Computed values

compound & symmetry & system & theory & calculated Eg [eV] \\
\hline
W2TiMoSe8 & Pmm2 & under biaxial strain of +2% in the (010) plane & DFT (LDA) & 0.00 \\
SnSi2 & C2/m & under uniaxial strain of +2% in the [001] direction, other dimensions fixed & DFT-PBEsol & 0.00 \\